1. rhombohedral BiRhO3 in R-3, rhombohedral: HSE net moment 0.00 μB/atom
2. ZnIn3As3Se in R3m: r2SCAN+rVV10 volume 26.8 Å³/atom
3. Nb3Ni2Si in Fd-3m, (211) surface, no spin: GGA-PBEsol surface energy 2.73 J/m2
4. tetragonal ZrZnGa2 in I4/mmm, tetragonal, (001) surface: r²SCAN surface energy 1.22 J/m2
5. rhombohedral HfSnO3 in R-3, rhombohedral: r2SCAN+rVV10 shear modulus 25 GPa, Young's modulus 63 GPa
6. Co9Ti3Si16B2O50 in Cm: r2SCAN+U+rVV10 density 3.13 g/cm³, energy above competing phases 117 meV/atom
7. Ag4ScSn3Te8 in R-3m, (01-12) surface: r²SCAN surface energy 0.35 J/m2
8. monoclinic ordered Ba4Mg0.5Zn0.5MnPd4 in P2/m, monoclinic: r2SCAN+rVV10 density 5.47 g/cm³, energy above competing phases 49 meV/atom, cohesive energy 3.65 eV/atom, states at Fermi level 0.47 per eV per atom
9. RhTi3Se6 in R-3: r²SCAN net moment 0.00 μB/atom
10. orthorhombic Nd2PdO4 in Cmce, orthorhombic: r²SCAN density 7.52 g/cm³, energy above competing phases 20 meV/atom; vs experimental value: Nd2PdO4 (I4/mmm): density = 7.654 g/cm³ (X-ray density, X-ray powder diffraction)
11. monoclinic NaGdAg8Cd2Sn4Se8S8 in C2, monoclinic: HSE calculated least direct gap 1.24 eV
12. Ba2Pt3O8 in R-3m: r²SCAN bulk modulus 118 GPa
13. tetragonal AgAlSi2As4 in I-4, tetragonal, interstitial H: r2SCAN, against HSE06's band edges defect's donor level, below the conduction-band bottom 0.59 eV, defect's acceptor level, above the valence-band top 0.84 eV, defect's deepest level, from the nearer band edge 0.59 eV, formation energy of interstitial H⁺ at the valence-band top 0.96 eV
14. sphalerite (ZnS): r²SCAN bulk modulus 79 GPa; vs experimental value: bulk modulus = 75 GPa (zincblende)
15. OsC2O2I2 in Fdd2: r2SCAN+rVV10 energy of formation -0.56 eV/atom
16. Cu3Sc2GaO6 in P6322: the study of doping limits (r2SCAN, against HSE06's band edges) p-type doping limit above the valence-band top -0.54 eV, n-type doping limit below the conduction-band bottom 2.14 eV
17. Cu(NO3)2 in I41/a: r2SCAN+U+rVV10 energy of formation -0.41 eV/atom; vs experimental value: Cu(NO3)2 (orthorhombic): formation enthalpy = -302.9 kJ/mol
18. orthorhombic LiAg3W2O8 in Pnnm, orthorhombic, neutral O vacancy: r2SCAN+U change of the net moment by a vacancy 0.00 μB
19. tetragonal Ba3Ge4 in P4_2/mnm, tetragonal: GGA-PBEsol density 5.61 g/cm³, energy above competing phases 3 meV/atom
20. Ni15OsIr2Zn2 in R-3m, (0001) surface: r²SCAN surface energy 2.01 J/m2
21. monoclinic Ir5PtIn3GeS4 in P2, monoclinic: the study of doping limits (r2SCAN, against HSE06's band edges) p-type doping limit above the valence-band top -0.54 eV, n-type doping limit below the conduction-band bottom 0.74 eV
22. rhombohedral Mg6CdO7 in R-3m, rhombohedral: r²SCAN shear modulus 112 GPa, Young's modulus 273 GPa
23. triclinic MoAs23Te12Se24 in P1, triclinic: r2SCAN+rVV10 volume 26.0 Å³/atom
24. Pt3Rh6Se16 in P2/m, (001) surface, another cut: r2SCAN+rVV10 surface energy 0.41 J/m2
25. orthorhombic Ce4Ni3N7 in Immm, orthorhombic, (001) surface, non-spin-polarized: r2SCAN+rVV10 work function 2.50 eV
26. cubic MgNi3B in Pm-3m, cubic: r2SCAN+rVV10 shear modulus 59 GPa, Young's modulus 159 GPa
27. La2ScZr4S10 in Cm: r²SCAN volume 21.2 Å³/atom
28. orthorhombic Ta5GaSi3 in Pnma, orthorhombic, (031) surface: r²SCAN work function 4.46 eV
29. trigonal TiV4MoO9 in P321, trigonal, (01-12) surface: r²SCAN (remark: on the second side of (01−12), with the saddle 0.04 eV below the gas) barrier to splitting gaseous H2 in r2SCAN 0 eV
30. monoclinic Li3Zn4GaAl2Si10S10 in C2/m, monoclinic: r2SCAN+rVV10 density 2.82 g/cm³, energy above competing phases 28 meV/atom, cohesive energy 4.15 eV/atom
31. orthorhombic Rb2Co3Ga13 in Amm2, orthorhombic, (031) surface: r2SCAN+rVV10 surface energy 1.05 J/m2
32. monoclinic Be15Al4O21 in Cm, monoclinic: r²SCAN electronic permittivity by r2SCAN 2.95